Calculated properties

| Formula | Space group | System | Theory | Remark | Result |
|---|---|---|---|---|---|
| trigonal Cd2SeTe | P3m1 | - | r²SCAN | - | mean atomic volume 32 Å^3/atom |
| rhombohedral NiClBr | R3m | ultrathin sheet, 1 ML | PBE+D2 | doubtful | electron affinity (EA) 5.0 eV |
| (101) tetragonal RbFe2Bi2 surface | I4/mmm | d_slab = 7.0 Å | GGA-PBE | - | magnetic moment per atom 1.0 μB/atom |
| orthorhombic Hf3ZrCN | Amm2 | - | GGA-PBEsol | without LO-TO splitting | highest phonon wavenumber at q = 0 (without LO–TO splitting) 629 cm^-1 |
| (001) alpha-strontium disilicide surface | - | d_slab = 4.9 Å | GGA-PBE | - | surface energy σ 0.8 J m-2 |
| orthorhombic RhTe2 (rhodium ditelluride) | Pnnm | (100)-oriented surface, d_slab = 5.4 Å | revPBE | - | electronic DOS in a window of about ±0.2 eV centered on the Fermi energy 0.782 states/eV per atom |
| WTe2 (tungsten ditelluride) | - | point defect Sc_{W} in a sheet, 1 out of 12 | DFT-LDA | doubtful | total spin moment ms of the cell 0.392 μB; largest local magnetic moment (spin contribution) 0.028 μB |
| monoclinic Pt6Si3Ge | C2/m | - | GGA-PBE | - | theoretical energy band gap 0.0 eV |